{"compound": "molybdenum tetraphosphide (MoP4)", "space_group": "C2/c, No. 15", "system": "(001) facet, 10.8 Å slab", "method": "GGA-PBEsol", "E_vac − EF [eV]": 4.9}
{"compound": "cobalt (Co)", "space_group": "Fm-3m, No. 225", "method": "WC", "magnetic moment per atom [μB/atom]": 1.6, "expt.": "saturation moment per atom 1.7 μB (close-packed cubic)"}
{"compound": "gallium phosphide (GaP)", "system": "(110) facet, 13.5 Å slab", "method": "MS2", "electron affinity (EA) [eV]": 4.4, "expt.": "electron affinity 3.45 eV (single crystal, (110) face, cleaved surface, approximate preliminary value, photoemission)"}
{"compound": "CaBe2Ge2", "space_group": "P4/nmm", "system": "(100) surface, 6.1 Å film", "method": "SevenNet-0 (machine-learned potential)", "surface formation energy [J m⁻²]": 0.7}
{"compound": "Ge6As5P", "system": "two-dimensional crystal", "method": "r²SCAN", "remark": "doubtful", "electron affinity (EA) [eV]": 3.8}
{"compound": "GeSb2Se2Te2", "system": "neutral antisite Ge on the Sb sublattice (next to 6 Te) in a sheet, supercell size: 28 atoms", "method": "RPBE", "net μ_spin per cell [μB]": 1, "maximum local spin moment [μB]": 0.125}
{"compound": "InGa3Se2S2", "space_group": "P3m1, No. 156", "system": "Sn on the In site, 1 out of 4", "method": "LDA", "remark": "doubtful: it includes the strain energy of another functional's geometry", "substitution energy [eV]": 1.5}
{"compound": "Ge2SiC", "space_group": "P3m1, No. 156", "method": "GGA-PBE", "D(E) averaged from about 0.2 eV below to about 0.2 eV above EF [states/eV per atom]": 0.142, "Fermi-surface average of vF [10⁵ m/s]": 3.933}